DFT results

At the LDA on r2SCAN+rVV10 geometries level, the (110) 180° DW in polar Pca21-phase Hf0.5Zr0.5O2 (with the tetragonal pattern kept and the polar layers in register, cations ordered in planes that alternate along c) (remark: not checked against measurements; the cell's two walls differ) shows a domain-wall energy of 338.9 mJ/m² and a collective domain-wall motion barrier (one step, O crossing the cation plane) of 585.3 mJ/m².
At the LDA on r2SCAN+rVV10 geometries level, the 180° domain wall parallel to (31-40) in AgI (wurtzite, P6_3mc) (stepped IDB* (a kink each 3½ cells), propagating through movement of those kinks) (remark: not checked against measurements; a lower form on the path isn't counted) shows a domain-wall energy of 5.3 mJ/m².
According to LDA on r2SCAN+rVV10 geometries, the (100) 180° DW in polar Pca21-phase ZrO2 (no reversal of the tetragonal pattern, no shift of the polar layers, a strained -3% and b strained 0% in the plane normal to the polar axis) (remark: not checked against measurements) has a domain-wall energy of 172.6 mJ/m² and a barrier for the whole wall to move one step, with oxygen staying in its cation tetrahedron of 38.4 mJ/m².
At the r2SCAN+rVV10 level, the (100) 180° DW in polar Pca21-phase HfO2 (with the tetragonal pattern kept and the polar layers shifted by half a cell) (remark: not checked against measurements; the functionals may have ended in unlike forms of the wall) shows a domain-wall energy of 478.7 mJ/m².